Simulation summary

1. C52H46O4 (space group P-1): rVV10 maximum first-shell H–neighbour separation r_max 1.106 Å
2. C16H10ZnN4O2 (space group P-1): HSE06+D3 maximum first-shell H–neighbour separation r_max 1.086 Å
3. germyl chloride (space group Cmc21): HSE06+D3 maximum first-shell H–neighbour separation r_max 1.515 Å
4. C4H5BrN2O (space group P-1), at 3 gigapascals: r²SCAN+D3(BJ) maximum first-shell H–neighbour separation r_max 1.091 Å, volume strain ε_V -14.57 %
5. C8H16N2O8S2 (space group P-1), at 4.5 gigapascals: HSE06+D3 maximum first-shell H–neighbour separation r_max 1.334 Å, volume strain ε_V -13.16 %
6. C6H8As2 (space group P21/c), at 2 GPa: r²SCAN+D3(BJ) maximum first-shell H–neighbour separation r_max 1.092 Å, volume strain ε_V -11.36 %
7. C2H6Cd (space group P21/c): r²SCAN+D3(BJ) maximum first-shell H–neighbour separation r_max 1.092 Å
8. C7H3F2N (space group P21/m), at 1.5 gigapascals: HSE06+D3 maximum first-shell H–neighbour separation r_max 1.080 Å, volume strain ε_V -9.851 %